Calculated properties

extra Sn atom in OSG (SiCOH) with a methyl group on every Si, mean over cells' lowest sites by r2SCAN+rVV10 on r2SCAN geometries (remark: not checked against measurements; the glass is a bond-switching model) → double donor level (2+/+) above Ev 1.62 eV, donor level (+/0) above Ev 2.41 eV
alpha-quartz SiO2, complex of a Zr atom occupying a Si lattice site and the O vacancy, net spin 0 μB at charge +2 and 1 μB at charge +1, in a metastable form at charge +1 by r²SCAN (remark: it has rearranged away from the named sites; one charge is never the lowest (negative U); an unsure charge correction; this method missed its lab check) → double donor level (2+/+) above Ev 3.68 eV, double donor level (2+/+) below Ec 2.92 eV
ZnSe, Pd interstitial defect by DD-RSH-CAM (remark: a lower state may be missing; less sure for a partly filled d or f shell; this method missed its lab check) → donor level (+/0) above Ev 1.30 eV, donor level (+/0) below Ec 1.78 eV
Al7BN8 in Cm, Nb atom occupying a B lattice site, an ordered alloy by G₀W₀@r2SCAN + r2SCAN relaxation energies (remark: less sure for a partly filled d or f shell; the host's gap may be too narrow; not converged with the cell's size; not checked against measurements) → double donor level (2+/+) above Ev 2.79 eV
wurtzite GaN in P63mc, F on N's site next to Mn on Ga's site, net spin 4 μB at charge 0 and 5 μB at charge -1 by DD-r2SCAN (remark: one charge is never the lowest (negative U); may be a broken-symmetry spin state; it has rearranged away from the named sites) → acceptor level (0/−) above Ev 3.19 eV, acceptor level (0/−) below Ec 0.50 eV
β-Ga2O3 in C2/m, Au atom occupying a Ga lattice site, on the Ga site with 6 O neighbours at a mean 2.00 Å, net spin 0 μB at charge 0 and 1 μB at charge -1 by DD-r2SCAN → acceptor level (0/−) above Ev 3.75 eV, acceptor level (0/−) below Ec 1.79 eV
tellurium adatom on a free-standing trigonal-prismatic (2H) WSe2 monolayer by dielectric-dependent range-separated hybrid r2SCAN (remark: depends on the cell's size; a charge is only barely stable; such values missed their lab check) → donor level (+/0) above Ev 0.05 eV, donor level (+/0) below Ec 2.53 eV, (+1/0) charge transition level relative to the vacuum level -5.72 eV
zircon-type ZrSiO4, Rh atom occupying a Si lattice site by HSE06 (remark: less sure for a partly filled d or f shell; the host's gap may be too narrow) → double donor level (2+/+) above Ev 0.53 eV, double donor level (2+/+) below Ec 5.93 eV, donor level (+/0) above Ev 1.71 eV, donor level (+/0) below Ec 4.75 eV, acceptor level (0/−) above Ev 3.13 eV, acceptor level (0/−) below Ec 3.32 eV
BiSbTe3 in P2/m, Sn atom occupying a Bi lattice site, an ordered alloy by r2SCAN+rVV10 with HSE06 band edges + a hydrogenic model with r2SCAN's band mass (remark: an unsure finite-size correction; spin-orbit coupling matters here, and is left out; this method missed its lab check) → acceptor level (0/−) above Ev 0.00 eV, acceptor level (0/−) below Ec 0.60 eV
normal spinel MgAl2O4, Si atom occupying an O lattice site by HSE06 (remark: an unsure finite-size correction; the host's gap may be too narrow) → transition level (5+/4+) above Ev 1.42 eV, transition level (5+/4+) below Ec 5.76 eV
orthorhombic Sb2Se3, Mg interstitial defect by r2SCAN+rVV10 with HSE06 band edges (remark: a lower state may be missing) → transition level (2+/0) above Ev 1.02 eV, transition level (2+/0) below Ec 0.40 eV
alpha-Al2O3, Ta atom occupying an Al lattice site, net spin 1 μB at charge -3 and 0 μB at charge -4, in a metastable form at charge -3 by HSE06 (remark: one charge is never the lowest (negative U); an unsure charge correction) → transition level (3−/4−) above Ev 7.01 eV, transition level (3−/4−) below Ec 1.10 eV
monoclinic ZrO2 in P21/c, C on O's site, on the O site with 4 Zr neighbours at a mean 2.21 Å, net spin 0 μB at charge 0 and 1 μB at charge -1, in a metastable form at charge 0 by HSE06 (remark: one charge is never the lowest (negative U)) → acceptor level (0/−) above Ev 2.50 eV, acceptor level (0/−) below Ec 2.79 eV
Ge4SeS3 in P-1, Si on Ge's site, an ordered alloy, on the 2i site with 3 S neighbours at a mean 2.44 Å by r2SCAN+rVV10 with HSE06 band edges (remark: a charge may not be stable) → transition level (2+/0) above Ev 0.01 eV, transition level (2+/0) below Ec 1.61 eV
monoclinic HfO2 in P21/c, complex of a Ta atom occupying a Hf lattice site and a H interstitial defect, net spin 1 μB at charge +1 and 0 μB at charge 0, in a metastable form at charge +1 by HISS (remark: one charge is never the lowest (negative U); this method missed its lab check) → donor level (+/0) above Ev 3.68 eV, donor level (+/0) below Ec 2.90 eV
ordered Mg0.5Zn0.5Se in P-4m2, Y atom occupying a Zn lattice site, an ordered alloy by r2SCAN+rVV10 with HSE06 band edges + a hydrogenic model with r2SCAN's band mass (remark: the host's gap may be too narrow; this method missed its lab check) → donor level (+/0) above Ev 2.90 eV, donor level (+/0) below Ec 0.04 eV
C in Fd-3m, Al on C's site next to Sn on C's site, in its lowest form at each charge by HSE06 (remark: the pair may not be bound) → acceptor level (0/−) above Ev 3.57 eV, pressure derivative of the (0/-1) level position above the valence-band maximum 6 meV/GPa, pressure coefficient of the (0/-1) transition level relative to the conduction band, as depth below the CBM 0 meV/GPa
luzonite-type Ga0.75Al0.25As, K atom occupying a Ga lattice site, an ordered alloy by DD-RSH-CAM → donor level (+/0) above Ev 0.35 eV, donor level (+/0) below Ec 1.54 eV
AlN, N self-interstitial, net spin 1 μB at charge 0 and 0 μB at charge -1 by r²SCAN (remark: this method missed its lab check) → acceptor level (0/−) above Ev 2.13 eV, acceptor level (0/−) below Ec 2.77 eV
cubic La2O3 in Ia-3, interstitial Ag by DD-RSH-CAM (remark: a lower state may be missing; the carriers may be the host's own; less sure for a partly filled d or f shell; r2SCAN misplaces the host's 4f levels; the host's gap may be too wide; this method missed its lab check) → transition level (+/−) above Ev 5.06 eV, transition level (+/−) below Ec 1.16 eV
β-Si3N4 in P63/m, Mg on Si's site next to Ti on Si's site, net spin 1 μB at charge -1 and 0 μB at charge -2 by r²SCAN (remark: this method missed its lab check) → double acceptor level (−/2−) above Ev 0.82 eV, double acceptor level (−/2−) below Ec 4.17 eV
extra Rh atom in H-free amorphous silicon oxycarbide with 9% C, mean over cells' lowest sites by r2SCAN+rVV10 on r2SCAN geometries (remark: not checked against measurements; the glass is a bond-switching model) → double donor level (2+/+) above Ev 0.23 eV, donor level (+/0) above Ev 2.12 eV, acceptor level (0/−) above Ev 3.04 eV
ordered Ga0.25Al0.75P in P-43m, C interstitial defect, an ordered alloy by DD-RSH-CAM (remark: a lower state may be missing; this method missed its lab check) → double acceptor level (−/2−) above Ev 2.13 eV, double acceptor level (−/2−) below Ec 0.33 eV
trigonal LiNbO3, Re atom occupying a Li lattice site by HSE06 (remark: spin-orbit coupling matters here, and is left out; less sure for a partly filled d or f shell; a charge may not be stable; the host's gap is unsure) → transition level (5+/4+) above Ev 2.41 eV, transition level (5+/4+) below Ec 2.72 eV, transition level (4+/3+) above Ev 2.60 eV, transition level (4+/3+) below Ec 2.53 eV